[r²SCAN] hafnon (hafnium silicate), migration of the N interstitial, path: the lowest for long-range travel, charge +3 (remark: not checked against measurements): lowest principal value of the saddle's elastic dipole less the ground state's orientation average (positive if it expands the crystal) = -2.6 eV, middle principal value of the saddle's elastic dipole less the ground state's orientation average (positive if it expands the crystal) = 5.1 eV, highest principal value of the saddle's elastic dipole less the ground state's orientation average (positive if it expands the crystal) = 7.7 eV
[r²SCAN] wurtzite BeO (P63mc), In migration by the vacancy mechanism, path: the lowest for long-range travel within one plane, on Be's site, paired with a vacancy of Be, charge -1 (remark: a rival form or path lies close; not checked against measurements): lowest principal value of the saddle's elastic dipole less the ground state's orientation average (positive if it expands the crystal) = -2.7 eV, middle principal value of the saddle's elastic dipole less the ground state's orientation average (positive if it expands the crystal) = 2.3 eV, highest principal value of the saddle's elastic dipole less the ground state's orientation average (positive if it expands the crystal) = 12.7 eV
[RPBE] fcc nickel, vacancy-assisted diffusion of substitutional Ag on Ni sites, path: the lowest for long-range travel (remark: this method missed its lab check): lowest principal value of the saddle's elastic dipole less the ground state's orientation average (positive if it expands the crystal) = -1.9 eV, middle principal value of the saddle's elastic dipole less the ground state's orientation average (positive if it expands the crystal) = 0.7 eV, highest principal value of the saddle's elastic dipole less the ground state's orientation average (positive if it expands the crystal) = 7.5 eV
[GGA-PBEsol] CaF2 (Fm-3m), Cd migration by the vacancy mechanism, path: the lowest for long-range travel, on Ca's site, paired with a vacancy of Ca, charge -2 (remark: a rival form or path lies close; not checked against measurements): lowest principal value of the saddle's elastic dipole less the ground state's orientation average (positive if it expands the crystal) = -1.4 eV, middle principal value of the saddle's elastic dipole less the ground state's orientation average (positive if it expands the crystal) = 7.3 eV, highest principal value of the saddle's elastic dipole less the ground state's orientation average (positive if it expands the crystal) = 11.9 eV
[r²SCAN] B1 magnesium oxide, migration of the Fe interstitial, path: the lowest for long-range travel, charge +2 (remark: a rival form or path lies close; the supercell may bias an open shell's anisotropy; not checked against measurements): lowest principal value of the saddle's elastic dipole less the ground state's orientation average (positive if it expands the crystal) = -5.8 eV, middle principal value of the saddle's elastic dipole less the ground state's orientation average (positive if it expands the crystal) = 4.2 eV, highest principal value of the saddle's elastic dipole less the ground state's orientation average (positive if it expands the crystal) = 4.2 eV
[r²SCAN] ZrSiO4 (zirconium silicate) (I4_1/amd), migration of the Pd interstitial, path: the lowest for long-range travel along one line, charge 0 (remark: a rival form or path lies close; not checked against measurements): lowest principal value of the saddle's elastic dipole less the ground state's orientation average (positive if it expands the crystal) = -2.5 eV, middle principal value of the saddle's elastic dipole less the ground state's orientation average (positive if it expands the crystal) = -0.8 eV, highest principal value of the saddle's elastic dipole less the ground state's orientation average (positive if it expands the crystal) = 2.2 eV